Within r²SCAN, β-FeB (Pnma) is found to have a net moment of 0.9 μB/atom. When it is measured, the saturation moment per atom is 0.56 μB (FeB type, bulk magnetic measurements).
the (001) orthorhombic molybdenum iron boride MoFe₂B₄ surface (Immm) (film thickness 12.5 Å) was studied in PBEsol, where its net moment equals 0.3 μB/atom.
Within PBE, monoclinic vanadium tungsten oxide VWO₄ (Pc) is found to have a net moment of 0.2 μB/atom.
The (11-20) surface of KTiSe2 (R3m) (7.5 Å film) was studied in HSE06, where its net moment equals 0.2 μB/atom.
rhombohedral magnesium cobalt titanium oxide MgCoTi₂O₆ (R3) was studied in PBE, where its net moment equals 0.3 μB/atom.
the (0001) ilmenite TiNiO₃ surface (film thickness 9.0 Å) was studied in PBEsol (remark: not the ground state), where its net moment equals 0.4 μB/atom.
the (112̄0) hexagonal intermetallic CoAg surface (P6̄m2) (film thickness 5.3 Å) was studied in optB88-vdW, where its net moment equals 0.8 μB/atom.
Within PBE, the (001) cubic manganese telluride MnTe₂ surface (Pa3̄) (film thickness 12.6 Å) is found to have a net moment of 0.7 μB/atom.
A sheet of MnPS3 (C2/m) (1 layer) was studied in optB88-vdW (remark: not the ground state), where its net moment equals 1.0 μB/atom.
Within PBE+U, LiMgFe4O8 (F-43m) (remark: not the ground state) is found to have a net moment of 1.4 μB/atom.
Within PBE, the (100) surface of FeMoAs2 (Pmn21) (5.0 Å film) is found to have a net moment of 0.2 μB/atom.
Within PBEsol, the (100) orthorhombic TiNiGeV surface (Pmn2₁) (film thickness 6.3 Å) is found to have a net moment of 0.3 μB/atom.
PdNi (C2/m) was studied in PBEsol, where its net moment equals 0.5 μB/atom.
TiCo (Pm-3m) was studied in optB88-vdW (remark: doubtful), where its net moment equals 0.3 μB/atom.
Within rev-vdW-DF2, monoclinic ordered MnPS₁.₅Te₁.₅ (Cm) is found to have a net moment of 0.9 μB/atom.
the (111) cubic intermetallic CoCu₃ surface (Pm3̄m) (film thickness 8.2 Å) was studied in PW91, where its net moment equals 0.3 μB/atom.
rhombohedral intermetallic CoCu (R3̄m) was studied in LDA, where its net moment equals 0.7 μB/atom.
the (001) orthorhombic intermetallic Fe₂Co surface (Fmmm) (film thickness 6.0 Å) was studied in PBE, where its net moment equals 2.4 μB/atom.
Within RPBE, the (110) Heusler Ni₂MnSb surface (Fm3̄m) (film thickness 8.4 Å) is found to have a net moment of 1.1 μB/atom.
the (110) tetragonal intermetallic MnFe₂Co surface (P4mm) (film thickness 7.9 Å) was studied in r²SCAN, where its net moment equals 2.6 μB/atom.
Fe2PtPd (Pmmm) was studied in WC, where its net moment equals 1.7 μB/atom.
the (111) cubic Co surface (Fm3̄m) (film thickness 12.2 Å) was studied in r²SCAN, where its net moment equals 1.8 μB/atom.
the (100) orthorhombic manganese phosphide MnP surface (Pnma) (film thickness 10.3 Å) was studied in r²SCAN, where its net moment equals 1.1 μB/atom.
A (001) film of Ru2Al3 (about 14 Å thick, with Ti for the outermost Al) was studied in PBEsol, where its net moment equals 0.1 μB/atom.